optB88-vdW//r2SCAN+rVV10 predicts that the reaction Ru(PhEt)(Et-chd) → Ru(PhEt)* + Et-chd* (with further changes of bonds; Ru(PhEt)(Et-chd) = (1-ethyl-1,4-cyclohexadiene)(ethylbenzene)ruthenium) on bare C54-TiSi2(001) (1.57 nm² cell) (remark: not checked against measurements; other bonds change too; the slab has a lower form) has a reaction energy with the products still adsorbed, referenced to the separated reactants of -3.41 eV.
transition-state theory on rev-vdW-DF2//r2SCAN+rVV10 predicts that the reaction Hf(MeCp)2Me(OMe) → Hf(MeCp)2(OMe)* + Me* (Hf(MeCp)2Me(OMe) = methoxo(methyl)bis(methylcyclopentadienyl)hafnium) on O-precovered Ru(0001) (θ = 0.25 ML, hcp hollows, 2×2 structure) (10 Pa gas pressure, 1.01 nm² cell) (remark: this method missed its lab check on sticking probabilities; a lower path may exist; crowded by its periodic images; the product can fall back, so it assumes a further step that takes 1 s) has a lg(r_net / s⁻¹) per site, competing pathways excluded, T = 150 °C of 4.1, a lg(r_net / s⁻¹) per site, competing pathways excluded, T = 250 °C of 4.1, a lg(r_net / s⁻¹) per site, competing pathways excluded, T = 350 °C of 2.7 and a lg(r_net / s⁻¹) per site, competing pathways excluded, T = 450 °C of 0.2.
transition-state theory on ωB97M-V//r2SCAN+rVV10 gives the reaction O-H* + Ru(EtCp)2 → O-Ru(EtCp)* + EtCpH (Ru(EtCp)2 = bis(ethylcyclopentadienyl)ruthenium) at a full inhibitor layer of pivalic acid (bound by tBuCOOH + OH* → C5H9O2* + H2O; 2.8 per nm²), less one molecule per cell, on amorphous SiO2 with 4.1 OH per nm² (1.45 nm² cell, gas at 10 Pa) (remark: not checked against measurements; one patch of a glass that a learned potential made; the separated products may be too high; the slab has a lower form; with estimated vibrations) a log10(k_des/s⁻¹) of the gaseous product at 250 °C of 10.0.
transition-state theory on HSE06-D3(BJ)//r2SCAN+rVV10 predicts that the reaction Si-H* + MoO2(acac)2 → Si-(MoO2(acac)2·H)* (MoO2(acac)2 = bis(acetylacetonato)dioxomolybdenum) on Si(100)-(2×1) with two H per dimer, one on each dimer atom (10 Pa gas pressure, 2.36 nm² cell) (remark: r2SCAN+rVV10 missed its lab check on sticking probabilities; a spin crossing wasn't calculated; the path was followed in a higher electronic state) has a lg(r_net / s⁻¹) per site, competing pathways excluded, T = 150 °C of -3.9, a lg(r_net / s⁻¹) per site, competing pathways excluded, T = 250 °C of -3.5, a lg(r_net / s⁻¹) per site, competing pathways excluded, T = 350 °C of -3.3 and a lg(r_net / s⁻¹) per site, competing pathways excluded, T = 450 °C of -3.1.
transition-state theory on optB88-vdW//r2SCAN+rVV10 predicts that the reaction [C8H17O3P]H* + MoCl5 → [C8H17O3P]MoCl4* + HCl at a full inhibitor layer of octylphosphonic acid (bound by OctPO3H2 → PC8H18O3* + ½ H2; 5.0 per nm²) on TiN (100), bare (10 Pa gas pressure, 1.78 nm² cell) (remark: not checked against measurements; a higher saddle may lie on the way; the adsorbed precursor is ionized, so this holds only at about one per cell; with estimated vibrations) has an Arrhenius parameter Ea for the rate constant from the adsorbed state at 400 °C of 1.62 eV and a log k (base 10, k in s⁻¹) for the surface reaction from the adsorbed state at 400 °C of -1.4.
optB88-vdW//r2SCAN+rVV10 gives tetrakis(dimethylamido)hafnium adsorbed on a full inhibitor layer of butanethiol (bound by BuSH → C4H9S* + ½ H2; 6.5 per nm²), less one molecule per cell, on NiAl (110), bare (0.92 nm² supercell) (remark: not checked against measurements; the reference layer relaxed to a lower form) an adsorption energy for molecular (undissociated) adsorption, negative if favorable of -1.12 eV.
optB88-vdW//r2SCAN+rVV10 predicts that the reaction N-H* + HfCl4 → N-HfCl3* + HCl at a full inhibitor layer of butanethiol (bound by BuSH + NH2* → C4H9S* + NH3; 3.8 per nm²), less one molecule per cell, on aminated m-HfO2(001) with 3.8 bridging NH2/nm² and 3.8 bridging OH/nm² (1.06 nm² supercell) (remark: not checked against measurements; an unconfirmed saddle; the slab has a lower form) has an ETS − E(separated reactants) of 0.12 eV, a reaction barrier from the adsorbed state of 2.12 eV and a transition-state destabilization by the inhibitor (positive if raised), inhibited minus uninhibited surface at their respective best sites of 0.78 eV.
transition-state theory on rev-vdW-DF2//r2SCAN+rVV10 predicts that (ethylcyclopentadienyl)(pyrrolyl)ruthenium adsorbed on bare c-TaN(100) (distorted) (10 Pa gas pressure, 1.54 nm² cell) (remark: not checked against measurements; a structure isn't fully relaxed; its electronic state is in doubt; the adsorbed molecule has a nearly broken bond; the ideal slab's distortion is peculiar to this cell) has a log10 of the equilibrium fractional coverage of the molecular (non-dissociated) precursor state at 250 °C, ignoring its reactions of 0.0.
transition-state theory on rev-vdW-DF2//r2SCAN+rVV10 predicts that the reaction [C9H21NO3Si]H* + HfCl4 → [C9H21NO3Si]HfCl3* + HCl at a full inhibitor layer of (3-aminopropyl)triethoxysilane (bound by APTES → SiC9H22NO3* + H*; 1.7 per nm²), less one molecule per cell, on amorphous Si3N4 with 4.3 NH2 and 4.3 NH per nm² (1.16 nm² cell, gas at 10 Pa) (remark: not checked against measurements; its edge-sharing tetrahedra may be unusually reactive; no saddle was found; one patch of a glass that a learned potential made; the products lie above the transition state; the slab has a lower form; with estimated vibrations) has a lg(r_net / s⁻¹) per site, competing pathways excluded, T = 150 °C of -7.1, a lg(r_net / s⁻¹) per site, competing pathways excluded, T = 250 °C of -2.5 and a lg(r_net / s⁻¹) per site, competing pathways excluded, T = 350 °C of 0.5.
r2SCAN+rVV10 gives the reaction Ru(tmm)(CO)3 → Ru(tmm)(CO)2* + CO (Ru(tmm)(CO)3 = tricarbonyl(trimethylenemethane)ruthenium) at a full inhibitor layer of acetylacetone (enol) (bound by Hacac + OH* → C5H7O2* + H2O; 2.5 per nm²) on amorphous RuO2 film on Ru(0001) bearing 3.8 OH/nm² (model of the native oxide on Ru) (1.57 nm² supercell) (remark: not checked against measurements; one patch of a glass that a learned potential made) a reaction energy between isolated reactants and isolated products of -0.35 eV.
transition-state theory on r2SCAN+rVV10 gives TiCl4 adsorbed on a full inhibitor layer of (dimethylamino)trimethylsilane (bound by SiMe3(NMe2) + H* → SiC3H9* + C2H7N; 3.4 per nm²), less one molecule per cell, on amorphous TiO2 with 4.1×10¹⁴ OH/cm² (1.46 nm² supercell) (remark: not checked against measurements; it binds more strongly between the inhibitors; one patch of a glass that a learned potential made; rates may be too high at low temperature; with estimated vibrations) an Arrhenius Ea for molecular desorption at 250 °C of 1.11 eV, a log10 of the desorption prefactor of the molecularly adsorbed species in s⁻¹ at 250 °C of 18.1, a log10(k_des/s⁻¹) for molecular desorption at 150 °C of 4.8, a log10(k_des/s⁻¹) for molecular desorption at 250 °C of 7.4 and a log10(k_des/s⁻¹) for molecular desorption at 350 °C of 9.1.
rev-vdW-DF2//r2SCAN+rVV10 gives MoCl5 adsorbed on a full inhibitor layer of benzoic acid (bound by PhCOOH + OH* → C7H5O2* + H2O; 4.5 per nm²) on amorphous Al2O3 with 7.2 OH per nm² (1.11 nm² cell) (remark: not checked against measurements; one patch of a glass that a learned potential made; the slab has a lower form) an adsorption energy for molecular (undissociated) adsorption, negative if favorable of -0.49 eV.
r2SCAN+rVV10 predicts that the reaction SiMe3(NMe2) → SiMe3* + NMe2* (SiMe3(NMe2) = (dimethylamino)trimethylsilane) on bare β-Mo2N(001) (1.44 nm² supercell) (remark: r2SCAN+rVV10's magnetism here may be an artefact; the slab has a lower form) has a dTS(Si–N) of the bond cleaved in the reaction of 2.02 Å and a lower bound on the saddle-point imaginary frequency of 100 cm⁻¹.
optB88-vdW//r2SCAN+rVV10 gives the reaction Mo(CO)3(cht·H)* + H2 → MoH(CO)3(cht·H)* + H* (with that H on an atom that held the fragment) on amorphous WO3 with 4.1 OH per nm² (a model of tungsten's native oxide), carrying the product of O-H* + Mo(cht)(CO)3 → O-Mo(CO)3(cht·H)* (1.46 nm² cell) (remark: not checked against measurements; a product has no bond to the surface, and might desorb; one patch of a glass that a learned potential made; other bonds change too; the precursor's own reaction is doubtful) a reaction energy with the products still adsorbed, referenced to the separated reactants of 0.15 eV.
transition-state theory on rev-vdW-DF2//r2SCAN+rVV10 gives MoCl5 adsorbed on Cu (100), bare (1.01 nm² supercell) (remark: this method missed its lab check on desorption) an Arrhenius Ea for molecular desorption at 250 °C of 3.07 eV, a log10(k_des/s⁻¹) for molecular desorption at 150 °C of -19.1, a log10(k_des/s⁻¹) for molecular desorption at 250 °C of -12.1, a log10(k_des/s⁻¹) for molecular desorption at 350 °C of -7.4 and a log10(k_des/s⁻¹) for molecular desorption at 450 °C of -4.0.
transition-state theory on r2SCAN+rVV10 predicts that trichloro(cyclopentadienyl)hafnium adsorbed on a full inhibitor layer of aniline (bound by aniline → C6H6N* + ½ H2; 2.7 per nm²), less one molecule per cell, on W (110), bare (10 Pa gas pressure, 1.48 nm² cell) (remark: not checked against measurements; with estimated vibrations) has a log10 of the equilibrium fractional coverage of the molecular (non-dissociated) precursor state at 250 °C, ignoring its reactions of 0.0.
r2SCAN+rVV10 gives the reaction Ta(NtBu)(NMe2)3 → C10H26N4Ta* + H* (by C-H scission; Ta(NtBu)(NMe2)3 = (tert-butylimido)tris(dimethylamido)tantalum) at a full inhibitor layer of aniline (bound by aniline → C6H6N* + ½ H2; 2.6 per nm²) on Mo (110), bare (1.54 nm² supercell) (remark: an unconfirmed saddle) a Bader charge of the reacting Mo atom at the transition state of 0.18 e, a Bader charge of the reacting C atom at the transition state of 0.51 e and a Bader charge of the reacting H atom at the transition state of -0.34 e.
rev-vdW-DF2//r2SCAN+rVV10 gives the reaction [C2H3O2]* + MoO2Cl2 → Cl* + [C2H3O2]MoO2Cl* at a full inhibitor layer of acetic acid (bound by AcOH + OH* → C2H3O2* + H2O; 4.1 per nm²) on amorphous MoO3 with 4.1 OH per nm² (a model of molybdenum's native oxide) (1.46 nm² cell) (remark: not checked against measurements; a structure isn't fully relaxed; from a constrained structure, not a true saddle; one patch of a glass that a learned potential made; the reference layer relaxed to a lower form) an ETS − E(separated reactants) of 0.28 eV and a reaction barrier from the adsorbed state of 0.88 eV.